We ran HSE06 on Ga1 In1 Te5 [I-4] and found that its calculated smallest valence-to-conduction band separation at the same k-point is 1.72 eV.